Computed values

α-cristobalite SiO2(101) slab bearing 4.9 single silanols (≡Si-OH) per square nanometer of surface, band of the symmetric C-H stretch of CH2 bonded to two C (2 modes per cell) at the reacting site after the step O-H* + SiMe3(NC4H8) → O-SiMe2(NC4H8)* + CH4, 1.6 nm² cell
functional: r2SCAN+rVV10
remark: such values missed their lab check in r2SCAN+rVV10; the product may have lower forms
harmonic wavenumber (intensity-weighted mean): 3055 cm-1
anharmonic wavenumber (Morse estimate): 2925 cm-1
harmonic wavenumber with D in place of H: 2225 cm-1